Task: estimate the RPBE//r²SCAN+rVV10 result for the reaction Mg-O-H* + AlMe3 → Mg-O-AlMe2* + CH4 (next cycle's ligand exchange; following O-H* + MgCp2 → O-Mg(C5H5)* + CpH and then O-Mg(C5H5)* + H2O → O-Mg(OH)* + CpH; the grafted Mg is bonded to two O and one OH of the surface) on α-cristobalite SiO2(101) with 4.9 single silanols per nm² (1.63 nm² cell) (remark: r2SCAN+rVV10 missed its lab check on barriers; other bonds change too; the reference surface relaxed to a lower form; the starting fragment isn't quite the equation's; the surface rearranged as it relaxed).
Answer: transition-state energy above the adsorbed reactants 1.08 eV